Calculated properties

Sb in place of one Ti atom 1.1 Å below the Si/Ti-terminated Ti5Si3(0001) surface (Sb relaxes off the site) was studied in rev-vdW-DF2 (remark: this method missed its lab check on pure metals; not fully relaxed; metastable, as a structure with a displaced host atom lies over 1 eV lower), where its E_form(Sb_Ti) with respect to SbH3(g) − 3/2 H2(g) and solid Ti equals 0.15 eV and its segregation energy relative to the equivalent site 3.8 Å below the surface (negative if this site is favored) equals -1.54 eV.
Mg substituting for one Si atom at a depth of 3.8 Å in Co/Si-terminated CoSi2(110) was studied in BEEF-vdW on rescaled rev-vdW-DF2 geometries (remark: the same calculation in rev-vdW-DF2 missed its lab check on pure metals), where its substitution energy of Mg for Si relative to bulk Mg and bulk Si equals 1.16 eV.
Within PBEsol on r²SCAN geometries, amorphous NbN with one Nb atom replaced by K (sample mean, one value per site) (remark: not checked against measurements; a learned potential made the glass) is found to have an energy of substitution with K and Nb chemical potentials taken from the bulk elements of 3.91 eV.
H in place of one Ti atom 0.2 Å below the TiN(100) surface (H sits at the side of the vacancy, whose formation is included) was studied in r²SCAN+rVV10 on rescaled rev-vdW-DF2 geometries (remark: the same calculation in rev-vdW-DF2 missed its lab check on pure metals), where its energy to substitute H for Ti, with H from ½ H2(g) and Ti returned to Ti(s) equals 3.39 eV.
Within rev-vdW-DF2, H in place of one Mo atom 1.5 Å below the Si-terminated Mo3Si(110) surface (H sits at the side of the vacancy, whose formation is included) (remark: this method missed its lab check on pure metals) is found to have an energy to substitute H for Mo, with H from ½ H2(g) and Mo returned to Mo(s) of 1.88 eV and a segregation energy relative to the equivalent site 4.1 Å below the surface (negative if this site is favored) of -0.20 eV.
the Ir_Rh defect 2.2 Å below the Rh(111) surface was studied in r²SCAN+rVV10 on rescaled rev-vdW-DF2 geometries (remark: the same calculation in rev-vdW-DF2 missed its lab check on pure metals; the slab may have a lower magnetic state), where its substitution energy of Ir for Rh relative to bulk Ir and bulk Rh equals -0.08 eV and its segregation energy relative to the equivalent site 4.3 Å below the surface (negative if this site is favored) equals 0.00 eV.
Within PBEsol on r²SCAN geometries, amorphous Cu50Ta50 with one Ta atom replaced by Sb (sample mean, one value per site) (remark: not checked against measurements; a learned potential made the glass; only 2 sites gave a value) is found to have an energy of substitution with Sb and Ta chemical potentials taken from the bulk elements of 0.06 eV.
Within r²SCAN+rVV10 on rescaled rev-vdW-DF2 geometries, the Sb_Mo defect 3.0 Å below the Mo(100) surface (remark: the same calculation in rev-vdW-DF2 missed its lab check on pure metals) is found to have an E_form(Sb_Mo) with respect to SbH3(g) − 3/2 H2(g) and solid Mo of -0.79 eV and a segregation energy relative to the equivalent site 4.6 Å below the surface (negative if this site is favored) of -0.47 eV.
Within rev-vdW-DF2, Mg in place of one Ru atom 3.9 Å below the stepped Ru(10-15) surface (remark: this method missed its lab check on pure metals) is found to have a substitution energy of Mg for Ru relative to bulk Mg and bulk Ru of 0.48 eV.
amorphous Ta40W35Si25 with one W atom replaced by Zn (sample mean, one value per site) was studied in r²SCAN (remark: not checked against measurements; a learned potential made the glass; only 2 sites gave a value), where its energy of substitution with Zn and W chemical potentials taken from the bulk elements equals 0.28 eV.
a single Zn-for-Ti substitution 0.6 Å deep in the Si/Ti-terminated C54-TiSi2(131) slab (lattice constants ordered a < b < c) was studied in rev-vdW-DF2 (remark: this method missed its lab check on pure metals), where its substitution energy of Zn for Ti relative to bulk Zn and bulk Ti equals 2.25 eV and its segregation energy relative to the equivalent site 4.6 Å below the surface (negative if this site is favored) equals -0.87 eV.
Within BEEF-vdW on rescaled rev-vdW-DF2 geometries, Sc in place of one Si atom 1.4 Å below the Si-terminated NiSi2(111) surface (remark: the same calculation in rev-vdW-DF2 missed its lab check on pure metals) is found to have a substitution energy of Sc for Si relative to bulk Sc and bulk Si of 0.10 eV and a segregation energy relative to the equivalent site 4.6 Å below the surface (negative if this site is favored) of 0.69 eV.
Within r²SCAN, Zr on Ta's site in amorphous TaB2 (mean over sites) (remark: not checked against measurements; a learned potential made the glass) is found to have an energy of substitution with Zr and Ta chemical potentials taken from the bulk elements of -0.52 eV.
As substituting for one Ti atom at a depth of 5.1 Å in Si/Ti-terminated TiSi(210) (axis convention b < c < a) was studied in rev-vdW-DF2 (remark: this method missed its lab check on pure metals), where its E_form(As_Ti) with respect to AsH3(g) − 3/2 H2(g) and solid Ti equals 3.04 eV.
Within rev-vdW-DF2, the Ir_Ti defect 4.0 Å beneath the Al-terminated (110) surface of Al3Ti (remark: this method missed its lab check on pure metals) is found to have a substitution energy of Ir for Ti relative to bulk Ir and bulk Ti of -0.29 eV.
Within r²SCAN+rVV10 on rescaled rev-vdW-DF2 geometries, Zr in place of one Cu atom 1.8 Å below the Cu(100) surface (remark: the same calculation in rev-vdW-DF2 missed its lab check on pure metals) is found to have a substitution energy of Zr for Cu relative to bulk Zr and bulk Cu of 0.37 eV and a segregation energy relative to the equivalent site 5.4 Å below the surface (negative if this site is favored) of -0.15 eV.
a single Ir_Ru defect in the first atomic layer of Al/Ru-terminated RuAl(110) was studied in rev-vdW-DF2 (remark: this method missed its lab check on pure metals), where its substitution energy of Ir for Ru relative to bulk Ir and bulk Ru equals -0.83 eV and its segregation energy relative to the equivalent site 4.2 Å below the surface (negative if this site is favored) equals 0.03 eV.
Within BEEF-vdW on rescaled rev-vdW-DF2 geometries, one magnesium atom incorporated substitutionally on the silicon sublattice of tetragonal MoSi2 at 2.3 Å below the Mo/Si-terminated (110) surface (remark: the same calculation in rev-vdW-DF2 missed its lab check on pure metals) is found to have a substitution energy of Mg for Si relative to bulk Mg and bulk Si of 1.58 eV and a segregation energy relative to the equivalent site 4.5 Å below the surface (negative if this site is favored) of 0.05 eV.
Within PBEsol on r²SCAN geometries, K on W's site in amorphous W50Si20N30 (mean over sites) (remark: not checked against measurements; a learned potential made the glass; the glass settled further at some sites) is found to have an energy of substitution with K and W chemical potentials taken from the bulk elements of 3.52 eV.
Within rev-vdW-DF2, substitutional Zr at a top-layer Al site of the Al/Co-terminated CoAl(110) surface (remark: this method missed its lab check on pure metals) is found to have a substitution energy of Zr for Al relative to bulk Zr and bulk Al of -0.11 eV and a segregation energy relative to the equivalent site 4.1 Å below the surface (negative if this site is favored) of -0.98 eV.
amorphous W39Si23N38 with one W atom replaced by Re (sample mean, one value per site) was studied in RPBE on r²SCAN geometries (remark: not checked against measurements; a learned potential made the glass), where its energy of substitution with Re and W chemical potentials taken from the bulk elements equals 0.34 eV.
amorphous Ta50Si20N30 with one Ta atom replaced by Zr (sample mean, one value per site) was studied in r²SCAN (remark: not checked against measurements; a learned potential made the glass), where its energy of substitution with Zr and Ta chemical potentials taken from the bulk elements equals -0.84 eV.
amorphous Ta39Al14N47 with one Ta atom replaced by Hf (sample mean, one value per site) was studied in RPBE on r²SCAN geometries (remark: not checked against measurements; a learned potential made the glass), where its energy of substitution with Hf and Ta chemical potentials taken from the bulk elements equals -0.87 eV.
Within BEEF-vdW on rescaled rev-vdW-DF2 geometries, the H_Ni defect 1.4 Å beneath the Al-terminated (100) surface of NiAl (H in a side position in the vacancy, including vacancy formation) (remark: the same calculation in rev-vdW-DF2 missed its lab check on pure metals; the clean slab may be magnetic; metastable, as the impurity lies lower away from the site) is found to have an energy to substitute H for Ni, with H from ½ H2(g) and Ni returned to ferromagnetic Ni(s) of 1.58 eV.
the Ge_Ti defect 4.5 Å below the Ti(0001) surface was studied in RPBE on rescaled rev-vdW-DF2 geometries (remark: the same calculation in rev-vdW-DF2 missed its lab check on pure metals; magnetic, but relaxed without spin), where its substitution energy of Ge for Ti relative to bulk Ge and bulk Ti equals -1.39 eV.
Within r²SCAN, substitutional vanadium on an ruthenium site in a-Ru46W28N26 (sample mean, one value per site) (remark: not checked against measurements; a learned potential made the glass; only 2 sites gave a value) is found to have an energy of substitution with V and Ru chemical potentials taken from the bulk elements of -1.40 eV.
Within rev-vdW-DF2, Pd substituting for one Si atom at a depth of 1.6 Å in Ni/Si-terminated NiSi(010) (unit cell with b < a < c) (remark: this method missed its lab check on pure metals; a host atom moved far off its site) is found to have a substitution energy of Pd for Si relative to bulk Pd and bulk Si of 0.76 eV and a segregation energy relative to the equivalent site 5.0 Å below the surface (negative if this site is favored) of -0.69 eV.
Within rev-vdW-DF2, ε-TaN(10-11), N-terminated, with one N at 2.4 Å depth replaced by Ta (Ta displaced from the lattice site after relaxation) (remark: this method missed its lab check on pure metals; metastable, as a structure with a displaced host atom lies over 1 eV lower) is found to have a defect formation energy of substitutional Ta at N site, referenced to elemental solid Ta and gaseous NH3 minus 3/2 H2 of 8.06 eV.
Mg on W's site in amorphous W4N (mean over sites) was studied in RPBE on r²SCAN geometries (remark: not checked against measurements; a learned potential made the glass), where its energy of substitution with Mg and W chemical potentials taken from the bulk elements equals 0.77 eV.
Within r²SCAN+rVV10 on rescaled rev-vdW-DF2 geometries, one Sc-for-Al substitution 4.7 Å deep in θ-CuAl2(001) with Al termination (remark: the same calculation in rev-vdW-DF2 missed its lab check on pure metals) is found to have a substitution energy of Sc for Al relative to bulk Sc and bulk Al of -0.82 eV.
Within PBEsol on r²SCAN geometries, amorphous Ru46W28N26 with one Ru atom replaced by Hf (sample mean, one value per site) (remark: not checked against measurements; a learned potential made the glass; the glass settled further at some sites; only 2 sites gave a value) is found to have an energy of substitution with Hf and Ru chemical potentials taken from the bulk elements of -1.66 eV.
Within r²SCAN+rVV10 on rescaled rev-vdW-DF2 geometries, a substitutional Rh atom in the top layer of W(110) (remark: the same calculation in rev-vdW-DF2 missed its lab check on pure metals) is found to have a substitution energy of Rh for W relative to bulk Rh and bulk W of -0.38 eV and a segregation energy relative to the equivalent site 4.4 Å below the surface (negative if this site is favored) of -1.34 eV.